Computed values

| Crystal | Space group | Functional | Remark | Electron effective mass [m_e] |
|---|---|---|---|---|
| AgZnGaTe₃ | Cm, monoclinic | r²SCAN | - | 0.08 |
| Al₂MoO₆ | P4₂/mnm, tetragonal | GGA-PBEsol | - | 0.93 |
| In3GaSb4 | Amm2 | HISS+SOC | - | 0.04 |
| CsKSnF₆ | P3m1, trigonal | GGA-PBEsol | - | 0.67 |
| Cd₂HgSSeTe | C2, monoclinic | MS2 | doubtful: the gap is so narrow that the bands may be inverted | 0.04 |
| Cd₆S₂SeTe₃ | Cm, monoclinic | OFR2 | - | 0.09 |
| tricalcium divanadate | C2/m, monoclinic | SCAN | - | 2.11 |
| barium platinate | C2/m, monoclinic | HSE06 | - | 0.99 |